cobalt [Fm-3m], atomic hydrogen adsorbed on the (111) surface, unreconstructed (332) vicinal face with 11.3 Å terraces, close-packed B ledges (triangular microfacets) decorated with one hydrogen atom per 7.3 Å, each in an fcc hollow and attached to 2 edge-row and 1 terrace Co
functional: PBEsol
magnetic moment of H: 0.0 μB